Formula  Space group  Case  Functional  Result  observed
Ni3P  -  slab model of the (001) surface, ~10 Å thick, outermost Ni replaced by Co  r2SCAN  computed bandgap energy 0.00 eV  -
CuSeO4  C2/c  Ta substituting for Se, 1 in 6  MACE-MPA-0 (machine-learned potential)  energy of substitution -6.30 eV  -
PbFI  P4/nmm, No. 129  2D slab, 2 monolayers  vdW-DF-cx  cleavage energy 0.33 J/m²  -
In2Te3  P1  sheet, 3 layers  HSE06+D3(BJ)  computed bandgap energy 0.42 eV  bulk In2Te3 (F-43m): band gap = 1.0 eV (298 K)
(100)-oriented IrZrBa surface  P4/nmm, No. 129  t_film = 14.0 Å  r2SCAN  computed bandgap energy 0.00 eV  -
GeSi3C3Sn  Amm2, No. 38  N_C (4-fold site), substitution level 1/12  SevenNet-0 (machine-learned potential)  energy of substitution -1.40 eV  -
α-quartz SiO2  P3221  Sb substituting for Si, 11.1% Sb  mBJ  computed maximum bandgap in the neighbourhood of the Fermi energy 2.922 eV; computed E_LUMO − E_HOMO 2.396 eV  undoped SiO2 (quartz, P3121): band gap = 9.0 eV (approximate)
Zn3Rh2Mg  P21/m, No. 11  -  HSE06  density of electronic states g(E) within roughly 0.4 eV on either side of the Fermi level 0.282 states/eV per atom  -